crystal	symmetry	system	functional	result
V6Mo3ZnSn2	Immm	on the lattice of V6Mo3Al2Zn	r²SCAN	D(E) averaged from about 0.4 eV below to about 0.4 eV above EF 1.067 states/eV per atom
MgCdPd3Si	R3m	-	WC	D(E) averaged from about 0.4 eV below to about 0.4 eV above EF 0.282 states/eV per atom
Ca3Cd2Pt4Y	C2	-	r2SCAN+SOC	D(E) averaged from about 0.4 eV below to about 0.4 eV above EF 0.413 states/eV per atom
Hf2ScZr2	C2/m	-	TM	D(E) averaged from about 0.4 eV below to about 0.4 eV above EF 1.401 states/eV per atom; formation energy referenced to the I4/m phases of ScZr4 and ScHf4 0.319 meV per atom
Nb3S8Se	C2/m	-	MS-PBEl	D(E) averaged from about 0.4 eV below to about 0.4 eV above EF 0.532 states/eV per atom
α-molybdenum diboride	-	-	vdW-DF3-opt1	D(E) averaged from about 0.4 eV below to about 0.4 eV above EF 0.488 states/eV per atom
IrNbO9W	P3m1	-	r2SCAN-L	D(E) averaged from about 0.4 eV below to about 0.4 eV above EF 0.371 states/eV per atom
AlCuZr	P-6m2	-	SCAN	D(E) averaged from about 0.4 eV below to about 0.4 eV above EF 0.522 states/eV per atom
AgPd8	I4/mmm	-	WC	D(E) averaged from about 0.4 eV below to about 0.4 eV above EF 1.656 states/eV per atom
AuHf2W	Cmmm	-	r2SCAN+D3(BJ)	D(E) averaged from about 0.4 eV below to about 0.4 eV above EF 0.717 states/eV per atom
As4Ca3P2Sr3	P-62m	-	LDA	D(E) averaged from about 0.4 eV below to about 0.4 eV above EF 0.085 states/eV per atom
InNbTi2	Cmmm	-	TM	D(E) averaged from about 0.4 eV below to about 0.4 eV above EF 1.078 states/eV per atom
MoS3SeSn	C2/m	in the ZrSnS3Se lattice	HSE06	D(E) averaged from about 0.4 eV below to about 0.4 eV above EF 0.360 states/eV per atom
Pd2CuAgSn8	I4/mmm	-	WC	D(E) averaged from about 0.4 eV below to about 0.4 eV above EF 0.430 states/eV per atom
HgPbSeTe	Pmm2	-	LDA	D(E) averaged from about 0.4 eV below to about 0.4 eV above EF 0.203 states/eV per atom
Pd4SrZn	Cmmm	-	vdW-DF2	D(E) averaged from about 0.4 eV below to about 0.4 eV above EF 0.544 states/eV per atom; maximum zone-centre phonon frequency ω_max of the modelled cell 193.9 cm^-1